{"compound": "TiCu2Si2", "space_group": "I4/mmm", "method": "r2SCAN meta-GGA", "plasma frequency [eV]": 2.47, "rms Fermi velocity [×10⁵ m/s]": 3.78, "resistivity times mean free path [×10⁻¹⁶ Ω m²]": 33.0, "lowest plasma frequency [eV]": 2.29, "highest plasma frequency [eV]": 2.79, "resistivity times mean free path along best axis [×10⁻¹⁶ Ω m²]": 25.0}